First-principles data

Formula & Symmetry & System & Theory & Remark & Isotropic hyperfine constant a(²⁹Si) [MHz] & ²⁹Si dipolar hyperfine coupling T (A∥ = a_iso + 2T) [MHz] \\
\hline
4H-SiC & P63mc & Cl on C's site next to Ga on Si's site, 4H polytype, charge +1, spin 1/2, on the hexagonal site of C and the hexagonal site of Si, about Cs symmetry, nucleus: Si with 3 C at 1.83 Å, 1 Cl at 2.47 Å and 3 Si at 2.62 to 2.63 Å, with the most spin & r2SCAN on HSE06 geometries & the isotropic part lacks core polarization & -131 & -44.9 \\